According to r²SCAN, Cu2GaSe3 (Imm2, no. 44) has an absorption of a small sphere in water (400 to 700 nm) of 6.0 μm²/μm³ and an absorption of a small sphere in water (700 to 1350 nm) of 22 μm²/μm³.
According to r2SCAN+rVV10, ZrTa2Te6 (C2/m, no. 12) has an absorption of a small sphere in water (400 to 700 nm) of 17 μm²/μm³ and an absorption of a small sphere in water (700 to 1350 nm) of 8.2 μm²/μm³.
At the r²SCAN level, Zr4Zn2In5 (P2/m, no. 10) shows an absorption of a small sphere in water (400 to 700 nm) of 12 μm²/μm³ and an absorption of a small sphere in water (700 to 1350 nm) of 4.3 μm²/μm³.
According to r²SCAN, Y2Ir5Ga4 (Fmmm) has an absorption of a small sphere in water (400 to 700 nm) of 18 μm²/μm³ and an absorption of a small sphere in water (700 to 1350 nm) of 4.9 μm²/μm³.
According to r²SCAN, La2Rh5C3 (P4/mbm, no. 127) has an absorption of a small sphere in water (400 to 700 nm) of 16 μm²/μm³ and an absorption of a small sphere in water (700 to 1350 nm) of 5.4 μm²/μm³.
According to r²SCAN, Ba2Ag3InGe4 (P-4m2) has an absorption of a small sphere in water (400 to 700 nm) of 17 μm²/μm³ and an absorption of a small sphere in water (700 to 1350 nm) of 8.6 μm²/μm³.
According to r²SCAN, BaAuZn2 (Cmcm, no. 63) has an absorption of a small sphere in water (400 to 700 nm) of 23 μm²/μm³ and an absorption of a small sphere in water (700 to 1350 nm) of 5.7 μm²/μm³.
At the r2SCAN+rVV10 level, FrKTe4 (P4/mmm, no. 123) shows an absorption of a small sphere in water (400 to 700 nm) of 31 μm²/μm³ and an absorption of a small sphere in water (700 to 1350 nm) of 0.40 μm²/μm³.
According to r²SCAN, Sc4RhZnGa2 (R-3m, no. 166) has an absorption of a small sphere in water (400 to 700 nm) of 15 μm²/μm³ and an absorption of a small sphere in water (700 to 1350 nm) of 7.5 μm²/μm³.
At the r²SCAN level, Y5Pd4Cu (P4/mmm, no. 123) shows an absorption of a small sphere in water (400 to 700 nm) of 33 μm²/μm³ and an absorption of a small sphere in water (700 to 1350 nm) of 7.7 μm²/μm³.
At the r²SCAN level, CaScSn6 (P4/mmm, no. 123) shows an absorption of a small sphere in water (400 to 700 nm) of 9.9 μm²/μm³ and an absorption of a small sphere in water (700 to 1350 nm) of 2.2 μm²/μm³.
According to r²SCAN, Y5NiRu4 (P4/mmm, no. 123) has an absorption of a small sphere in water (400 to 700 nm) of 20 μm²/μm³ and an absorption of a small sphere in water (700 to 1350 nm) of 6.9 μm²/μm³.
At the r²SCAN level, MgAu5Zn4 (P4/mmm, no. 123) shows an absorption of a small sphere in water (400 to 700 nm) of 12 μm²/μm³ and an absorption of a small sphere in water (700 to 1350 nm) of 2.1 μm²/μm³.
At the r²SCAN level, YCo3Si2 (P6/mmm) shows an absorption of a small sphere in water (400 to 700 nm) of 20 μm²/μm³ and an absorption of a small sphere in water (700 to 1350 nm) of 5.3 μm²/μm³.
According to r²SCAN, Ca2ScPt7Ge3 (I-4m2, no. 119) has an absorption of a small sphere in water (400 to 700 nm) of 16 μm²/μm³ and an absorption of a small sphere in water (700 to 1350 nm) of 4.1 μm²/μm³.
According to r²SCAN, UCo6Ge6 (P6/mmm, no. 191) has an absorption of a small sphere in water (400 to 700 nm) of 12 μm²/μm³ and an absorption of a small sphere in water (700 to 1350 nm) of 5.1 μm²/μm³.